Computed values

ZnLi₄Ge₂TeSe₆ [Cc, monoclinic] / HSE06 / calculated least direct gap: 2.83 eV / calculated band gap with spin-orbit coupling: 2.48 eV
NdKS₂ [R3̄m, rhombohedral] / r2SCAN+rVV10 (remark: 4f moments left out) / net moment: 0.00 μB/atom
NaSbSe₂ [Fd3̄m, cubic] / DD-r2SCANH with spin-orbit coupling / excess of the least direct gap over the band gap by DD-r2SCANH: 0.16 eV
LiMgZnAlS4 [Pc] / r2SCAN / density-of-states mass of the electrons: 0.30 mₑ / density-of-states mass of the holes: 2.44 mₑ / electrons' least distance to the next band, among the states near their edge: 0.62 eV / electron mass in the lightest direction: 0.29 mₑ / electron mass in the heaviest direction: 0.33 mₑ / distance from the electrons' edge to the other spin's: 0.00 eV